Formula & Symmetry & Case & Functional & Density of electronic states g(E) within roughly 0.2 eV on either side of the Fermi level [states/eV per atom] & Degree of spin polarisation around E_F [%] & Largest single-site spin moment (m_max) [μ_B] \\
\hline
Au5 Mn3 & Cmmm & P = 6 GPa & HSE06 & 0.322 & -27.71 & 4.533 \\